Simulation summary

Calculations on ScZrRuRh (space group F-43m) with PET-OMat-S (machine-learned potential) yield a longitudinal wave velocity of the polycrystalline aggregate of 5.387 km s⁻¹, a v$_{t}$ (polycrystal) of 2.768 km s⁻¹ and a Debye temperature Θ$_{D}$ from the average sound velocity of 357.4 K.

Calculations on Heusler ScCu$_{2}$In with PET-OMAD-S (machine-learned potential) yield a longitudinal wave velocity of the polycrystalline aggregate of 4.643 km s⁻¹, a v$_{t}$ (polycrystal) of 2.475 km s⁻¹ and a Debye temperature Θ$_{D}$ from the average sound velocity of 328.5 K.

Calculations on BeZn$_{2}$CdSe$_{4}$ (space group P-42m) with PBEsol yield a longitudinal wave velocity of the polycrystalline aggregate of 4.358 km s⁻¹, a v$_{t}$ (polycrystal) of 2.276 km s⁻¹ and a Debye temperature Θ$_{D}$ from the average sound velocity of 269.9 K.

With SevenNet-l3i5 (machine-learned potential), we obtain for FeIr7 (space group Fm-3m) (remark: not the ground state) a longitudinal wave velocity of the polycrystalline aggregate of 4.933 km s⁻¹, a v$_{t}$ (polycrystal) of 2.537 km s⁻¹ and a Debye temperature Θ$_{D}$ from the average sound velocity of 348.9 K.

Calculations on MnNbPt$_{2}$ (space group P4/mmm) with PBEsol yield a longitudinal wave velocity of the polycrystalline aggregate of 5.301 km s⁻¹, a v$_{t}$ (polycrystal) of 3.016 km s⁻¹ and a Debye temperature Θ$_{D}$ from the average sound velocity of 408.2 K.

Calculations on TaFeNiAl (space group F-43m) with PET-OMat-S (machine-learned potential) yield a longitudinal wave velocity of the polycrystalline aggregate of 5.245 km s⁻¹, a v$_{t}$ (polycrystal) of 2.614 km s⁻¹ and a Debye temperature Θ$_{D}$ from the average sound velocity of 369.0 K.

Calculations on SnCoGe (space group F-43m) with PET-OMAD-S (machine-learned potential) yield a longitudinal wave velocity of the polycrystalline aggregate of 4.482 km s⁻¹, a v$_{t}$ (polycrystal) of 2.142 km s⁻¹ and a Debye temperature Θ$_{D}$ from the average sound velocity of 280.1 K.

Calculations on MoIr7 (space group Fm-3m) with SevenNet-0 (machine-learned potential) yield a longitudinal wave velocity of the polycrystalline aggregate of 4.589 km s⁻¹, a v$_{t}$ (polycrystal) of 1.987 km s⁻¹ and a Debye temperature Θ$_{D}$ from the average sound velocity of 273.0 K.

Calculations on KNa$_{2}$TlBrCl$_{3}$ (space group Pm) with PBEsol yield a longitudinal wave velocity of the polycrystalline aggregate of 3.142 km s⁻¹, a v$_{t}$ (polycrystal) of 1.701 km s⁻¹ and a Debye temperature Θ$_{D}$ from the average sound velocity of 187.5 K.

With PBEsol, we obtain for Ta$_{2}$PdRh$_{3}$Al$_{2}$ (space group I4mm) a longitudinal wave velocity of the polycrystalline aggregate of 5.686 km s⁻¹, a v$_{t}$ (polycrystal) of 3.154 km s⁻¹ and a Debye temperature Θ$_{D}$ from the average sound velocity of 430.3 K.

Calculations on ZrCo$_{5}$ (space group F-43m) with EAM (force field) yield a longitudinal wave velocity of the polycrystalline aggregate of 5.606 km s⁻¹, a v$_{t}$ (polycrystal) of 2.750 km s⁻¹ and a Debye temperature Θ$_{D}$ from the average sound velocity of 395.3 K.

With PET-OMat-S (machine-learned potential), we obtain for Au7Ga (space group Fm-3m) a longitudinal wave velocity of the polycrystalline aggregate of 2.811 km s⁻¹, a v$_{t}$ (polycrystal) of 0.661 km s⁻¹ and a Debye temperature Θ$_{D}$ from the average sound velocity of 86.09 K.

Calculations on Hg3Al3S3I2Br (space group P31m) with SOGGA yield a longitudinal wave velocity of the polycrystalline aggregate of 2.448 km s⁻¹, a v$_{t}$ (polycrystal) of 1.381 km s⁻¹ and a Debye temperature Θ$_{D}$ from the average sound velocity of 151.8 K.

Calculations on Ti$_{4}$Pt$_{4}$Si$_{3}$Ge (space group P-43m) with LDA yield a longitudinal wave velocity of the polycrystalline aggregate of 5.460 km s⁻¹, a v$_{t}$ (polycrystal) of 2.774 km s⁻¹ and a Debye temperature Θ$_{D}$ from the average sound velocity of 364.2 K.

Calculations on Fr2Mn2BrCl5 (space group Amm2) with PBEsol (remark: not the ground state) yield a longitudinal wave velocity of the polycrystalline aggregate of 2.303 km s⁻¹, a v$_{t}$ (polycrystal) of 1.200 km s⁻¹ and a Debye temperature Θ$_{D}$ from the average sound velocity of 129.9 K.

Calculations on LaSrMg$_{4}$ (space group F-43m) with MACE-MPA-0 (machine-learned potential) yield a longitudinal wave velocity of the polycrystalline aggregate of 4.200 km s⁻¹, a v$_{t}$ (polycrystal) of 2.503 km s⁻¹ and a Debye temperature Θ$_{D}$ from the average sound velocity of 266.2 K.

Calculations on Ca$_{2}$AuCu$_{3}$ (space group Cm) with PBEsol yield a longitudinal wave velocity of the polycrystalline aggregate of 3.971 km s⁻¹, a v$_{t}$ (polycrystal) of 2.015 km s⁻¹ and a Debye temperature Θ$_{D}$ from the average sound velocity of 253.4 K.

Calculations on Na2Li2Zn2Se3S (space group Cm) with PBEsol yield a longitudinal wave velocity of the polycrystalline aggregate of 4.120 km s⁻¹, a v$_{t}$ (polycrystal) of 2.335 km s⁻¹ and a Debye temperature Θ$_{D}$ from the average sound velocity of 285.4 K.

With PBEsol, we obtain for Cd$_{2}$Mg$_{3}$ZnS$_{2}$Se$_{4}$ (space group P1) a longitudinal wave velocity of the polycrystalline aggregate of 4.345 km s⁻¹, a v$_{t}$ (polycrystal) of 2.063 km s⁻¹ and a Debye temperature Θ$_{D}$ from the average sound velocity of 236.6 K.

With PBEsol, we obtain for La$_{4}$Zn$_{4}$AsP$_{3}$ (space group Imm2) a longitudinal wave velocity of the polycrystalline aggregate of 4.961 km s⁻¹, a v$_{t}$ (polycrystal) of 2.913 km s⁻¹ and a Debye temperature Θ$_{D}$ from the average sound velocity of 351.1 K.

With PBEsol, we obtain for La$_{2}$Au$_{3}$Ag (space group Pmm2) a longitudinal wave velocity of the polycrystalline aggregate of 2.982 km s⁻¹, a v$_{t}$ (polycrystal) of 1.244 km s⁻¹ and a Debye temperature Θ$_{D}$ from the average sound velocity of 146.5 K.

Calculations on Ti2Ni3 (space group C2/m) with PBEsol yield a longitudinal wave velocity of the polycrystalline aggregate of 5.918 km s⁻¹, a v$_{t}$ (polycrystal) of 2.770 km s⁻¹ and a Debye temperature Θ$_{D}$ from the average sound velocity of 401.8 K.

With HSE06, we obtain for Ti$_{4}$RuIrSi$_{4}$ (space group C2/m) a longitudinal wave velocity of the polycrystalline aggregate of 6.967 km s⁻¹, a v$_{t}$ (polycrystal) of 3.859 km s⁻¹ and a Debye temperature Θ$_{D}$ from the average sound velocity of 524.4 K.

With r2SCAN, we obtain for PbZnCd$_{2}$Se$_{2}$Te$_{2}$ (space group Cm) a longitudinal wave velocity of the polycrystalline aggregate of 2.965 km s⁻¹, a v$_{t}$ (polycrystal) of 1.454 km s⁻¹ and a Debye temperature Θ$_{D}$ from the average sound velocity of 154.5 K.

Calculations on YAlF$_{6}$ (space group Fm-3m) with SevenNet-0 (machine-learned potential) yield a longitudinal wave velocity of the polycrystalline aggregate of 7.147 km s⁻¹, a v$_{t}$ (polycrystal) of 3.789 km s⁻¹ and a Debye temperature Θ$_{D}$ from the average sound velocity of 497.9 K.

With PET-OMAD-S (machine-learned potential), we obtain for InAl$_{2}$GaAs$_{2}$Sb$_{2}$ (space group Pm) a longitudinal wave velocity of the polycrystalline aggregate of 4.318 km s⁻¹, a v$_{t}$ (polycrystal) of 2.360 km s⁻¹ and a Debye temperature Θ$_{D}$ from the average sound velocity of 260.9 K.

With SG4, we obtain for Pt$_{6}$CuSb (space group Fm-3m) a longitudinal wave velocity of the polycrystalline aggregate of 4.260 km s⁻¹, a v$_{t}$ (polycrystal) of 1.914 km s⁻¹ and a Debye temperature Θ$_{D}$ from the average sound velocity of 259.6 K.

With PBEsol, we obtain for TiPdCuAu (space group I-4m2) a longitudinal wave velocity of the polycrystalline aggregate of 4.603 km s⁻¹, a v$_{t}$ (polycrystal) of 2.099 km s⁻¹ and a Debye temperature Θ$_{D}$ from the average sound velocity of 288.9 K.

With r2SCAN, we obtain for BaSrMg$_{4}$As$_{4}$ (space group C2/m) a longitudinal wave velocity of the polycrystalline aggregate of 5.070 km s⁻¹, a v$_{t}$ (polycrystal) of 3.100 km s⁻¹ and a Debye temperature Θ$_{D}$ from the average sound velocity of 343.9 K.

Calculations on B4As3P (space group P-43m) with PET-OMAD-S (machine-learned potential) yield a longitudinal wave velocity of the polycrystalline aggregate of 7.838 km s⁻¹, a v$_{t}$ (polycrystal) of 4.881 km s⁻¹ and a Debye temperature Θ$_{D}$ from the average sound velocity of 679.5 K.

Calculations on TiNi$_{2}$ (space group Fd-3m) with PET-OMat-S (machine-learned potential) yield a longitudinal wave velocity of the polycrystalline aggregate of 6.436 km s⁻¹, a v$_{t}$ (polycrystal) of 3.516 km s⁻¹ and a Debye temperature Θ$_{D}$ from the average sound velocity of 503.5 K.

Calculations on TiRhAs (space group F-43m) with MACE-MPA-0 (machine-learned potential) yield a longitudinal wave velocity of the polycrystalline aggregate of 5.381 km s⁻¹, a v$_{t}$ (polycrystal) of 2.437 km s⁻¹ and a Debye temperature Θ$_{D}$ from the average sound velocity of 316.4 K.